First-principles data

Crystal; Case; Functional; H-O distance at the transition state (a bond that the reaction forms) [Å]; H-C distance at the transition state (a bond that the reaction forms) [Å]; Al-O distance at the transition state (a bond that the reaction forms) [Å]; O-H distance at the transition state (a bond that the reaction breaks, shorter of two) [Å]; O-H distance at the transition state (a bond that the reaction breaks, longer of two) [Å]; Al-C distance at the transition state (a bond that the reaction breaks) [Å]
SiO2(101) surface (α-cristobalite) bearing 4.9 OH/nm² as single silanols; "reaction O-AlMeCl* + H2O + H2O → O-AlCl(OH)* + CH4 + H2O (co-reactant's ligand exchange; following O-H* + AlMe2Cl → O-AlMeCl* + CH4; the grafted Al is bonded to one O and one OH of the surface), 1.63 nm² supercell"; r²SCAN+rVV10; 0.99; 1.49; 1.76; 1.17; 1.70; 2.05